{"formula": "subsurface C migration toward the (100) surface of Ir", "case": "C areal density 1.7 nm⁻², from the energetically preferred site 2.15–4.3 Å below the surface to that in the top 2.15 Å", "xc": "rev-vdW-DF2 + harmonic transition-state theory", "remark": "the real surface reconstructs, unlike this one", "log₁₀ k (T = 200 °C, k in s⁻¹)": -6.8, "log₁₀ k (T = 300 °C, k in s⁻¹)": -3.4, "log₁₀ k (T = 400 °C, k in s⁻¹)": -0.9}
{"formula": "gaseous RhCp(CO)(PF3)", "case": "name: carbonyl(cyclopentadienyl)(trifluorophosphine)rhodium", "xc": "ωB97M-V//ωB97X-D3(BJ)", "remark": "not checked against measurements", "ionisation energy (vertical) [eV]": 7.78, "first adiabatic ionization energy [eV]": 7.34, "adiabatic electron affinity (AEA) [eV]": 0.71, "vertical detachment energy of the anion [eV]": 1.60}
{"formula": "gas-phase conversion of WCl₅ to W(NH₂NH)Cl₄ via protonolysis by N₂H₄ with release of HCl", "xc": "ωB97X-D3(BJ)", "transition-state entropy at 298 K and 1 bar (relative to the separated reactants, doublet path, step 1 of 2) [J/(mol K)]": -193.5, "zero-point contribution to the transition-state enthalpy (relative to the separated reactants, doublet path, step 1 of 2) [kJ/mol]": 7.7}
{"formula": "Gd,Ta-codoped polar orthorhombic ZrO₂ (Pca2₁) with 12.5% Gd and 12.5% Ta on the cation sites", "case": "cell and ions relaxed to zero stress, single Zr₂₄Gd₄Ta₄O₆₄ SQS cell, single-domain state, 1 along the long axis, 3 along P measured from the fluorite phase", "xc": "r2SCAN+rVV10", "remark": "not checked against measurements", "C11 [GPa]": 324, "C22 [GPa]": 366, "C33 [GPa]": 340, "C23 [GPa]": 118, "C13 [GPa]": 94, "C12 [GPa]": 129}
{"formula": "the gas-phase reaction WCl6 + H2O → WCl5(OH) + HCl", "xc": "PBE0-D3(BJ)", "transition-state imaginary wavenumber (magnitude) [cm⁻¹]": 697, "TS O-H bond distance (cleaving bond) [Å]": 1.207, "TS W-Cl bond distance (cleaving bond) [Å]": 3.169, "Cl···H separation in the TS structure for the nascent bond [Å]": 1.508, "W···O separation in the TS structure for the nascent bond [Å]": 2.056}
{"formula": "pristine (110) facet of Mo", "case": "ordered monolayer of the phosphonic acid C12H24F3O3P (R-PO(OH)2 → RPO3H* + ½ H2, R = 12,12,12-trifluorododecyl), grafting density 3.58 molecules/nm², 1 per simulation cell", "xc": "rev-vdW-DF2", "remark": "not checked against measurements", "ΔE_rxn per molecule (vs uncoated surface + gas, negative if favourable) [eV]": -3.68, "monolayer formation energy per unit area from the uncoated surface and the gas (negative if favourable) [eV/nm²]": -13.2, "WF of the uncoated surface [eV]": 4.86}
{"formula": "fcc Pt", "case": "interstitial boron atom, lowest-energy structure on the migration pathway", "xc": "RPBE", "remark": "the same calculation in PBEsol missed its lab check", "one third of the trace of the isotropic elastic dipole tensor, Tr(P)/3 (positive if the defect expands the lattice) [eV]": 13.8}
{"formula": "SiH₂I₂ on clean Ta-terminated θ-TaN(0001)", "case": "coverage 1.12 per nm², reacted: split into SiH2 (on Ta) and 2 × I (on Ta), 2 I-Si bonds opened", "xc": "r2SCAN+rVV10", "remark": "the surface is metastable, as it has a lower form", "adsorbate Bader charge (all original atoms) [e]": -1.83, "adsorption-induced work function change [eV]": -1.09}
{"formula": "HN(CH₃)₂(ads) on Al₃Ti(110) with Al termination", "xc": "detailed balance with unit sticking on r2SCAN+rVV10//rev-vdW-DF2", "remark": "the same calculation in rev-vdW-DF2 missed its lab check on binding energies", "log10 k_des(200 °C) in s⁻¹": 4.6, "log10 k_des(300 °C) in s⁻¹": 6.7, "log10 k_des(400 °C) in s⁻¹": 8.1}
{"formula": "Nb substituting for Ti at the 180° domain wall on (110) in tetragonal PbTiO₃", "case": "a and b fixed to the SrTiO₃ lattice, q = +1, defect site (0.5, 0.5, 0.5) in the paraelectric reference cell, 91 Å² of wall per defect", "xc": "r2SCAN+rVV10", "remark": "not checked against measurements", "domain-wall motion barrier without the defect, for the same wall area [eV]": 0.339}
{"formula": "amorphous InGaZnO_x (In/Ga/Zn molar ratio 2/1/1)", "case": "O atom (bonded to 2 In and 1 Ga at 1.87 to 2.21 Å), undefected host, quenched structure no. 7", "xc": "DFT (r2SCAN)", "remark": "such values missed their lab check; a learned potential made the glass", "oxygen-17 quadrupolar coupling C_Q [MHz]": 6.00, "asymmetry parameter η of the electric field gradient tensor": 0.36}
{"formula": "Ge dangling bond with three Ge back-bonds in the near-interface region of Ge(001) covered by GeO₂", "case": "0.9 Å into the Ge from interface 1, total charge 0, reaction: Ge-H + H2O → Ge-OH + H2", "xc": "r2SCAN+rVV10", "remark": "one path at one site in one model; the products have a lower arrangement; not checked against measurements", "final-state energy relative to the isolated neutral passivated site and gas-phase H₂O [eV]": 0.64}
{"formula": "RhAl", "sg": "Pm-3m", "case": "free-standing 0.84 nm thick (110) film, 4 atomic layers", "xc": "RPBE on rescaled r2SCAN geometries", "remark": "this method missed its lab check on elements' work functions", "work function [eV]": 4.70}
{"formula": "m-ZrO₂(1̄11) hydroxylated with 4.5 bridging OH nm⁻²", "case": "reaction Ru(tmm)(CO)3 → Ru(tmm)(CO)2* + CO (Ru(tmm)(CO)3 = tricarbonyl(trimethylenemethane)ruthenium) at a full inhibitor layer of aniline (bound by aniline + OH* → C6H6N* + H2O; 2.3 per nm²), 1.33 nm² of surface per supercell", "xc": "rev-vdW-DF2//r2SCAN+rVV10", "remark": "not checked against measurements; other bonds change too", "net reaction energy with reactants and products at infinite separation [eV]": 0.72}
{"formula": "a shorted capacitor of wurtzite Al0.67Sc0.33N (0001) between Si-ended CoSi2(111) electrodes", "case": "8 cation planes thick, ordered alloy with zigzag chains of the rarer cation, fluorite-type CoSi2 strained to fit the film, abrupt single-domain model, at the interface that the polarization points toward", "xc": "r2SCAN+rVV10", "remark": "not checked against measurements; an electrode reconstructed", "areal number density of film Al to electrode Si contacts [per nm²]": 7.2, "minimum Al(film)–Si(electrode) interatomic distance d_min [Å]": 2.64, "mean separation of film Al and electrode Si atoms in contact across the interface [Å]": 2.67, "areal number density of film Sc to electrode Si contacts [per nm²]": 9.6, "minimum Sc(film)–Si(electrode) interatomic distance d_min [Å]": 2.71, "mean separation of film Sc and electrode Si atoms in contact across the interface [Å]": 3.05}
{"formula": "Si₃₀B₈O₇₂ glass (a borosilicate with cation ratio B:Si = 4:15)", "case": "reaction Si-O + HF → Si-F + H-O of one molecule with one Si-O bond, at a typical Si–O–Si linkage of 124°, breaking bond 1.63 Å, target Si bonded to 4 O, leaving O to 2 Si", "xc": "rev-vdW-DF2 on r2SCAN+rVV10 geometries", "remark": "not checked against measurements; the glass is a bond-switching model", "energy of the molecular precursor state relative to the gas-phase molecule plus the empty glass [eV]": -0.38}
{"formula": "isolated Mo adatom on Cu(110) under 3% biaxial tensile strain", "xc": "transition-state theory on RPBE with r2SCAN+rVV10's prefactor", "remark": "not checked against measurements; the adatom is metastable, as it's lower once it enters or rearranges the surface; the prefactor is assumed, and may be tenfold off; only a scale, as the barrier is under 3 kT", "k_ex per path, adatom ↔ surface atom (T = 400 °C) [s⁻¹]": 7.9e+10}
{"formula": "AlMe2Cl adsorbed on α-cristobalite SiO2(101) with 4.9 OCH3 per nm²", "case": "coverage 0.61 per nm², reacted: split into AlCH3Cl (on O) and C2H6 (with CH3 from the surface, unbound), 1 Al-C bond opened", "xc": "RPBE-D3//r2SCAN+rVV10", "remark": "not checked against measurements; counts from the monomer, though the vapour can be largely dimers; other products may be lower", "reactive adsorption energy from the gas (negative if exothermic) [eV]": -2.98}
{"formula": "ZnGaInO₄", "sg": "P2/m", "case": "chromium on the gallium site, Ga and Zn ordered in rows, charge +1, spin 1, about Cs symmetry, nucleus: In with 6 O at 2.16 to 2.27 Å, 3.61 Å from the atom with the most spin", "xc": "hybrid DFT (HSE06)", "remark": "the isotropic part lacks core polarization", "indium-115 isotropic HFC constant [MHz]": 14.2, "¹¹⁵In dipolar hyperfine coupling T (A∥ = A_iso + 2T) [MHz]": 1.27}
{"formula": "AlMe3 adsorbed on AlN(0001), with OH on three in four of the top Al atoms and H2O on the rest", "case": "molecularly adsorbed at 1.00 per nm²", "xc": "rev-vdW-DF2//r2SCAN+rVV10", "remark": "not checked against measurements; the slab has an unscreened polarization field; counts from the monomer, though the vapour can be largely dimers; the surface is metastable, as it has a lower form", "energy of adsorption, negative when adsorption is favorable [eV]": -1.15}
{"formula": "amorphous InGaZnO_x (In/Ga/Zn molar ratio 2/1/2)", "case": "O atom (bonded to 1 In and 2 Ga at 1.81 to 2.08 Å), undefected host, quenched structure no. 3", "xc": "r2SCAN with semicore states", "remark": "such values missed their lab check; a learned potential made the glass", "oxygen-17 quadrupolar coupling C_Q [MHz]": 5.22}
{"formula": "Ru(C2H5)Cp(CO) adsorbed on Ru(0001)", "xc": "r2SCAN+rVV10//rev-vdW-DF2", "remark": "the same calculation in rev-vdW-DF2 missed its lab check; some starts fell apart, so it may be short-lived", "formation energy (reference phases: Ru(s), CH₄(g), H₂O(g), H₂(g)) [eV]": 7.71}
{"formula": "alpha-TeO₂", "case": "interstitial carbon atom", "xc": "r2SCAN with HSE06 band edges", "remark": "a lower state may be missing; the host's gap may be too narrow", "(0/-) defect level above the top of the valence band [eV]": 3.08, "(0/-) defect level below the bottom of the conduction band [eV]": 1.09}
{"formula": "solid Ga2(NEt2)2H4", "case": "molecular crystal, P21/c symmetry, primitive-cell Z = 2, hypothetical structure with the Al analogue as template", "xc": "rev-vdW-DF2", "calculated density [g/cm3]": 1.458, "lattice parameter along the unique axis [Å]": 12.846}